First-principles data

Within PET-OMat-S (machine-learned potential), AgIn in No. 123 (under biaxial strain of +3.6% in the (001) plane, other dimensions fixed) is found to have a lowest ω_opt(Γ) (< 0 if imaginary) of 61.32 1/cm. NiAl5 in No. 123 was studied in EAM (force field), where its VRH shear modulus G equals 31.02 GPa, its E_VRH equals 82.52 GPa, its C11 equals 134.0 GPa, its C12 equals 56.59 GPa, its C13 equals 65.49 GPa and its C33 equals 93.81 GPa.